Calculated properties

zinc telluride (010) surface (space group No. 59), 6.6 Å film | DFT-PBEsol | ionization energy 5.27 eV; vs measured: ZnTe (phase not stated): ionisation energy = 5.76 eV (photothreshold)
Ba2AuSb (110) surface (space group No. 225), 14.3 Å film | HISS | ionization energy 3.35 eV
neptunyl fluoride (space group No. 166), 2D slab, 2 layers | rVV10 | ionization energy 7.41 eV
ZrSSe (space group Pmn21), sheet, 3 layers | r²SCAN+D3(BJ) (remark: doubtful) | ionization energy 6.18 eV
Sr2TeH2 (100) surface (space group No. 139), 8.2 Å film | N12-SX | ionization energy 2.65 eV
In4N3As (space group P3m1), (11-20) surface, 3.7 Å film | r²SCAN+D3(BJ)-ATM | ionization energy 5.47 eV
Ca3W2N6 (101) surface (space group No. 139), 7.6 Å film | HISS+SOC (remark: doubtful: this k-mesh is coarse for a metal) | ionization energy 5.06 eV
LaH2Cl, 2D slab | DFT-HSE06 | ionization energy 6.65 eV
LiCaCoH6 (110) surface (space group No. 216), 7.1 Å film | vdW-DF-C09 | ionization energy 4.74 eV
Cs2SiH2F4 (010) surface (space group No. 12), 11.8 Å film | N12-SX | ionization energy 6.59 eV
Ag2SiS3 (space group Cmc21), (100) surface, 5.7 Å film | DFT-PBEsol | ionization energy 5.66 eV
Janus SnSSe (space group No. 156), 2D slab, 1 layer | HSE06@PBE (remark: doubtful) | ionization energy 6.83 eV
PdNiF6 (space group R-3), (11-20) surface, 9.8 Å film | DFT-PBEsol | ionization energy 8.19 eV
Zr2N2O (100) surface (space group No. 12), 15.6 Å film | BLYP | ionization energy 3.35 eV
Zn5S2SeTe2 (010) surface (space group No. 8), 6.0 Å film | DFT-PBEsol | ionization energy 5.57 eV
MgCdSSe (11-20) surface (space group No. 156), 10.4 Å film | DFT-PBEsol | ionization energy 6.17 eV